According to LAK ΔSCF on r2SCAN geometries, a Ga atom (neighbours O at 1.89, 1.91, 1.91, 1.96 and 2.05 Å; nearest metal Ga at 2.86 Å; 2.16 Å from the defect) at an O vacancy (charge +2; the missing O was bonded to 4 Ga; nearest metals Ga at 2.1 Å, Ga at 2.2 Å, Ga at 2.3 Å, Ga at 2.5 Å and Ga at 3.4 Å) in amorphous form of Ga2O3 (remark: not checked against measurements; a learned potential made the glass; without the cell's charged background, about 0.2 eV higher per unit of positive charge) has a Ga 2p XPS binding energy shift vs. the mean over Ga atoms in the defect-free film of 0.60 eV.